Computed values

Compound; Space group; Functional; Result
cubic NaZnP; F-43m; DFT-r2SCAN; "largest longitudinal piezoelectric stress constant 2.03 C m⁻²; maximum longitudinal piezoelectric charge constant 86.5 pC/N; maximum piezoelectric voltage constant g33 over all directions 217.0 mV m/N; highest shear piezoelectric constant d of any crystal cut 149.8 pC/N; dh 0.0 pC/N; maximum thickness-extensional electromechanical coupling coefficient k_t² 29.6 %"
Sr2O(CO3); Amm2; DFT (LDA); "largest longitudinal piezoelectric stress constant 0.36 C m⁻²; maximum longitudinal piezoelectric charge constant 6.8 pC/N; maximum piezoelectric voltage constant g33 over all directions 53.0 mV m/N; highest shear piezoelectric constant d of any crystal cut 12.5 pC/N; dh 0.4 pC/N; maximum thickness-extensional electromechanical coupling coefficient k_t² 0.9 %"
tetragonal NaZnAsO4; I-4; DFT-PBEsol; "largest longitudinal piezoelectric stress constant 0.62 C m⁻²; maximum longitudinal piezoelectric charge constant 18.4 pC/N; maximum piezoelectric voltage constant g33 over all directions 223.2 mV m/N; highest shear piezoelectric constant d of any crystal cut 75.6 pC/N; dh 0.0 pC/N; maximum thickness-extensional electromechanical coupling coefficient k_t² 8.4 %"
zinc-blende NaCl; -; DFT-r2SCAN; "largest longitudinal piezoelectric stress constant 0.33 C m⁻²; maximum longitudinal piezoelectric charge constant 29.8 pC/N; maximum piezoelectric voltage constant g33 over all directions 654.0 mV m/N; highest shear piezoelectric constant d of any crystal cut 51.6 pC/N; dh 0.0 pC/N; maximum thickness-extensional electromechanical coupling coefficient k_t² 11.6 %"
ZnCl2; P3121; DFT-PBEsol; "largest longitudinal piezoelectric stress constant 0.06 C m⁻²; maximum longitudinal piezoelectric charge constant 9.6 pC/N; maximum piezoelectric voltage constant g33 over all directions 186.5 mV m/N; highest shear piezoelectric constant d of any crystal cut 21.2 pC/N; dh 0.0 pC/N; maximum thickness-extensional electromechanical coupling coefficient k_t² 0.5 %"
Na2S; P63mc; DFT-PBEsol; "largest longitudinal piezoelectric stress constant 1.53 C m⁻²; maximum longitudinal piezoelectric charge constant 133.3 pC/N; maximum piezoelectric voltage constant g33 over all directions 423.3 mV m/N; highest shear piezoelectric constant d of any crystal cut 109.7 pC/N; dh 105.5 pC/N; maximum thickness-extensional electromechanical coupling coefficient k_t² 59.2 %"
K2InAlF8; P1; DFT-r2SCAN; "largest longitudinal piezoelectric stress constant 0.31 C m⁻²; maximum thickness-extensional electromechanical coupling coefficient k_t² 2.5 %"
rhombohedral BaH(BH4); R3m; DFT-r2SCAN; "largest longitudinal piezoelectric stress constant 0.78 C m⁻²; maximum longitudinal piezoelectric charge constant 78.7 pC/N; maximum piezoelectric voltage constant g33 over all directions 538.5 mV m/N; highest shear piezoelectric constant d of any crystal cut 82.8 pC/N; dh 30.5 pC/N; maximum thickness-extensional electromechanical coupling coefficient k_t² 26.8 %"
LiAlI4; Pc; r2SCAN+rVV10; "largest longitudinal piezoelectric stress constant 0.10 C m⁻²; maximum longitudinal piezoelectric charge constant 6.8 pC/N; maximum longitudinal piezoelectric voltage coefficient 170.0 mV m/N; highest shear piezoelectric constant d of any crystal cut 15.2 pC/N; dh 1.5 pC/N; maximum thickness-extensional electromechanical coupling coefficient k_t² 1.0 %"
NaZnPO4; I-4; DFT-PBEsol; "largest longitudinal piezoelectric stress constant 0.70 C m⁻²; maximum longitudinal piezoelectric charge constant 21.5 pC/N; maximum piezoelectric voltage constant g33 over all directions 258.5 mV m/N; highest shear piezoelectric constant d of any crystal cut 91.8 pC/N; dh 0.0 pC/N; maximum thickness-extensional electromechanical coupling coefficient k_t² 10.2 %"